Calculations on Br5ClCs2Pu [Cm, #8] with PBEsol yield an average distance from Cl to the nearest atom of 2.557 Å and an average distance from Br to the nearest atom of 2.729 Å.